First-principles data

compound & symmetry & theory & formation energy [eV per atom] \\
\hline
In2Sn & No. 225 & DFT-PBEsol & 0.06 \\